{"compound": "LaPt5Sb", "space_group": "No. 2", "system": "V_Sb× center, 42-atom cell, from the pure elements", "method": "BEEF-vdW", "remark": "doubtful: it includes the strain energy of another functional's geometry", "formation energy [eV]": 2.5}